Calculated properties

formula  symmetry  system  theory  result
AlGa₂ScSe₆  Cm, monoclinic  at 3 gigapascals  DFT (PBE)  computed minimum direct band gap 1.051 eV
B2 cesium chloride  -  +1% biaxial strain in (111), no Poisson relaxation  DFT (PBEsol)  energy difference ΔE with respect to the unstrained lattice 0.857 meV per atom; avg. in-plane stress (+ = tension) 0.404 GPa
VO  Pm-3m  on the lattice of NbO  WC  total magnetic moment per atom 0.10 μB per atom
Fe₂Mn  P-3m1, trigonal  -  MEAM (force field)  Voigt–Reuss–Hill shear modulus 41.03 GPa; Young's modulus (Voigt–Reuss–Hill average) 113.4 GPa; C11 238.8 GPa; C12 129.2 GPa; C13 110.8 GPa; C33 258.0 GPa
AlB₃N₃P  Pmm2, orthorhombic  -  PET-OMat-S+D3(BJ) (machine-learned potential)  ΔH_f -0.57 eV/atom
Pb₂SnCGe₂  P3m1, trigonal  -  DFT (PBE)  cell volume per atom 25.7 Å^3/atom
Ga₂Fe₃Mn₃  C2/m, monoclinic  biaxial ε_∥ = +2.4%, (010) plane  optB86b-vdW  mean density of states in a window of roughly ±0.2 eV centred on E_F 0.950 states/eV per atom; spin polarization around the Fermi energy 1.06 %; largest on-site spin moment 1.957 Bohr magnetons
Cd₆HfCa  P4/mmm, tetragonal  -  DFT (PBEsol)  lattice constant a 6.201 Å; unit-cell edge length c 4.515 Å; density ρ 8.542 g/cc; average nearest-neighbor distance 3.032 Å; minimum first-shell distance around Ca 3.101 Å; distance from calcium to the furthest atom in its first coordination sphere 3.213 Å